Computed values

low-cristobalite SiO2(101) (single-silanol coverage: 4.9 nm⁻²), band of the C-O stretch of O bonded to C and Hf (mixed with the Si-O stretch of O bonded to Hf and Si; the lower in wavenumber of 2 such; one mode per cell) at the reacting site after the step O-HfCl3* + iPrOH → O-HfCl2(OiPr)* + HCl (earlier: HfCl4 binds at O-H and loses Cl as HCl), 1.6 nm² surface cell by PBEsol (remark: another conformer than in r2SCAN+rVV10; the product may have lower forms) => mean bond distance of the stretching bonds 1.415 Å